r2SCAN+D3(BJ)-ATM gives a neutral B vacancy (site 2 of 2) in hexagonal ScV<sub>3</sub>B<sub>8</sub> [P6/mmm, #191] (48-atom simulation cell, with respect to the elemental phases) an E<sub>f</sub> of 1.21 eV. DFT-PBEsol predicts that a neutral H interstitial in CsCl2 [I4/mmm] (30-atom cell, Cl-rich) has an E<sub>f</sub> of 2.28 eV. DFT (LDA) predicts that a neutral Al vacancy (next to 6 Al, 2 Cu and 2 Ir) in tetragonal TiIrCuAl<sub>6</sub> [P4mm, #99] (36-atom simulation cell, with respect to the elemental phases) has an E<sub>f</sub> of 1.39 eV. SevenNet-0 (machine-learned potential) gives a neutral Bi-on-Cd antisite in Cd2BiAsO6 [Cmc21] (40-atom cell, from the pure elements) an E<sub>f</sub> of -0.09 eV. DFT-PBEsol gives a neutral As vacancy (site 3 of 6) in triclinic In<sub>7</sub>As<sub>6</sub>Sb [P1, #1] (28-atom simulation cell, with respect to the elemental phases) an E<sub>f</sub> of 2.26 eV. DFT-r2SCAN gives a neutral La vacancy in tetragonal LaSc<sub>2</sub>Zn [P4/mmm, #123] (32-atom simulation cell, with respect to the elemental phases) an E<sub>f</sub> of 1.65 eV. DFT-r2SCAN gives a neutral Ca-on-Bi antisite defect in hexagonal Ca<sub>5</sub>Bi<sub>3</sub>O<sub>12</sub> [P-62m, #189] (40-atom simulation cell, with respect to the elemental phases) an E<sub>f</sub> of -2.25 eV. DFT-r2SCAN gives a neutral O interstitial in Co5Se8 [I-4m2] (26-atom cell, Co-rich) an E<sub>f</sub> of 0.26 eV.